Calculated properties

compound	case	theory	remark	result
interface of GaN with In₀.₁₂₅Al₀.₅₆₂₅Ga₀.₃₁₂₅N, coherently strained to (0001)-oriented GaN	-	HSE06+SOC	this method failed a lab check: barrier for holes	VBO (GaN − In₀.₁₂₅Al₀.₅₆₂₅Ga₀.₃₁₂₅N) 0.320 eV
trigonal SrMg₂N₂ (101̄1)/trigonal B₂O₃ (011̄1) stack	-	r²SCAN+rVV10 with HSE06 band edges	-	VBO (SrMg₂N₂ − B₂O₃) 4.37 eV; CBO (SrMg₂N₂ − B₂O₃) -1.20 eV
zircon-type HfSiO₄ (110)/rutile RuO₂ (100)	-	r²SCAN+rVV10	this method missed its lab check	static dielectric constant ε⊥ of the film perpendicular to its plane 11.4
WS₂ monolayer with a Zn₀.₆Y₀.₄O₁.₂ overlayer	-	r2SCAN meta-GGA	a learned potential made the glass; this method failed its lab check	insulator density 5.219 g/cm^3; high-frequency dielectric constant of the insulator 3.886
TiSe₂ (2L)	-	r²SCAN+rVV10	this method failed a lab check: work of separation	interfacial work of separation 0.332 J/m^2
P-3m1 ZrTe2(0001) on P63/mmc MoS2(0001)	-	r²SCAN+rVV10	this method failed a lab check: work of separation	separation work 0.27 J/m^2
YIn₃ deposited on 4H-SiC (0001)	-	r²SCAN with HSE06 band edges	this method failed its lab check	Schottky barrier height for electrons 1.24 eV; Schottky barrier height for holes 1.90 eV
Fm-3m Ir(110) on F-43m ZnS(110)	-	r²SCAN+rVV10	-	smallest cross-interface atomic separation 2.25 Å; potential step due to the interface dipole 0.45 eV
In (101)/ZrSe₃ monolayer	-	r²SCAN+rVV10	the sheet didn't stay whole	unrelaxed interfacial cleavage energy 1.020 J/m^2; interfacial spacing 2.93 Å; contact work function 3.938 eV; VL shift on addition of the two-dimensional layer 1.016 eV
rhombohedral RbHoS₂ (0001)/rhombohedral Sb₂Te₂Se (0001)	-	r²SCAN+rVV10	-	separation work 0.23 J/m^2; smallest cross-interface atomic separation 3.88 Å; potential step due to the interface dipole -1.92 eV
TiSi₂ (010) (Fddd)/orthorhombic CaBr₂ (110) Schottky contact	-	r²SCAN+rVV10 with HSE06 band edges	this method failed a lab check: a barrier's change between two metals on one substrate	Schottky barrier height for electrons 2.55 eV; Schottky barrier height for holes 3.33 eV
Fm-3m TbN(100) on P41212 TeO2(100)	-	r²SCAN+rVV10 with HSE06 band edges	4f levels left out	VBO (TbN − TeO₂) 2.03 eV; CBO (TbN − TeO₂) -1.36 eV
fcc Ni (111)/rutile CoF₂ (110)	-	r²SCAN+rVV10	this method failed a lab check: work of separation	separation work 0.98 J/m^2
bcc Ta (110)/cubic TiW (110) [bcc (110)]	-	r²SCAN+rVV10	-	separation work 5.70 J/m^2; smallest cross-interface atomic separation 2.80 Å; ΔΦ (Ta relative to TiW) 0.45 eV
Pnma Sr2Si(001) on P-3m1 La2O2S(01-11)	-	r²SCAN+rVV10 with HSE06 band edges	-	VBO (Sr₂Si − La₂O₂S) 2.78 eV; CBO (Sr₂Si − La₂O₂S) -0.51 eV
ReB₂ (112̄0) (rhenium diboride structure)/CuPd (110) interface	-	r²SCAN+rVV10	-	ideal work of separation (W_sep) 4.48 J/m^2; work of adhesion Wad (at most 2γ_metal) 3.90 J/m^2; contact angle (CA) 0 °; interfacial separation 1.82 Å
F-43m AlAs(110) on P-4m2 AlGaAs2(112) [zincblende (110)], fit 2	-	r²SCAN+rVV10 with HSE06 band edges	not checked against measurements	VBO (AlAs − AlGaAs₂) -0.34 eV; CBO (AlAs − AlGaAs₂) -0.11 eV
ZrO₂ (110) (polar orthorhombic hafnia structure)/Mo (110) interface	-	r²SCAN+rVV10	-	interfacial separation 1.66 Å
In0.75Al0.25As0.5P0.5/In0.5Ga0.5As on InP(001)	-	HSE06+SOC	-	CBO (In₀.₅Ga₀.₅As − In₀.₇₅Al₀.₂₅As₀.₅P₀.₅) -0.387 eV; VBO (In₀.₇₅Al₀.₂₅As₀.₅P₀.₅ − In₀.₅Ga₀.₅As) -0.339 eV; computed Eg(In₀.₇₅Al₀.₂₅As₀.₅P₀.₅) 1.378 eV; computed Eg(In₀.₅Ga₀.₅As) 0.652 eV
P_Ge or P_Si at the Si₀.₅Ge₀.₅/Ge(001) heterointerface	1.55 × 10¹⁴ atoms per square centimeter	r2SCAN meta-GGA	the alloy is an ordered stand-in	energy of the substitutional solute deep inside the Ge region, relative to the primary interface site 0.22 eV; energy at the substitutional site in the sixth Ge atomic layer relative to the main interface site 0.22 eV; site energy when replacing a host atom in the third germanium atomic layer, with the main interface site taken as zero 0.20 eV; energy change on moving the impurity from the main interface site to a substitutional site in the first germanium atomic layer 0.11 eV; energy on the Ge site in the first atomic layer of Si₀.₅Ge₀.₅ relative to the main interface site 0.08 eV; E_rel (Si site, Si₀.₅Ge₀.₅ atomic layer 2, main interface site = 0) 0.07 eV
Si₃Ge with a HfO₂ overlayer	-	r2SCAN meta-GGA	a learned potential made the glass; this method failed its lab check	insulator density 8.912 g/cm^3; high-frequency dielectric constant of the insulator 4.128
cubic SiGe (110)/zinc-blende BeTe (110) stack	-	HSE06 hybrid DFT	not checked against measurements	VBO (SiGe − BeTe) 0.67 eV; CBO (SiGe − BeTe) -0.68 eV
Zr₅Si₃ deposited on ZnSe (110)	-	r2SCAN meta-GGA	-	interfacial energy 0.21 J/m^2
orthorhombic NiGe (001)/tetragonal NiSi₃P₄ (100)	-	r²SCAN+rVV10	-	smallest cross-interface atomic separation 2.20 Å; potential step due to the interface dipole -0.72 eV